Simulation summary

Within HSE06, AlInS2Se2Zn [C2, No. 5] is found to have an average distance from S to its 3 nearest neighbors of 2.372 Å and an average distance from Se to its 3 nearest neighbors of 2.486 Å. Au2Cs2Mg2S3Se [Cm, No. 8] was studied in r2SCAN, where its average distance from S to its 3 nearest neighbors equals 2.431 Å and its average distance from Se to its 3 nearest neighbors equals 2.555 Å. Within r2SCAN+rVV10, Sn4Se3S [Cm] is found to have an average distance from S to its 3 nearest neighbors of 2.651 Å and an average distance from Se to its 3 nearest neighbors of 2.797 Å. AgAlGeSSe3 [P1, No. 1] was studied in r2SCAN, where its average distance from S to its 3 nearest neighbors equals 2.356 Å. MgGaAlSeS2Te [P1] was studied in HSE06, where its average distance from S to its 3 nearest neighbors equals 2.355 Å. MoO7SW3 [Pm, No. 6] was studied in r2SCAN+D3(BJ), where its average distance from S to its 3 nearest neighbors equals 2.364 Å and its average distance from O to its 3 nearest neighbors equals 2.039 Å. Hf2Zr2S5Te3 [Pm] was studied in r2SCAN+D3(BJ), where its average distance from S to its 3 nearest neighbors equals 2.553 Å. MoS2Se2W [P1, No. 1] was studied in r2SCAN+D3(BJ), where its average distance from S to its 3 nearest neighbors equals 2.400 Å.